We ran LAK on r²SCAN geometries on an O atom (of a hydroxyl; neighbours Zn at 1.95 Å (which has 4 O), In at 2.11 Å (6 O), In at 2.41 Å (6 O); H at 0.979 Å; 0.98 Å from the defect) at interstitial H (charge +1; as a hydroxyl; nearest metals Zn at 2.3 Å, Zn at 2.5 Å, In at 2.5 Å, In at 2.6 Å and In at 2.8 Å) in InGaZnO4 with an amorphous structure (remark: such values missed their lab check; a learned potential made the glass) and found that its C_Q(¹⁷O) is -5.24 MHz and its quadrupolar asymmetry is 0.35.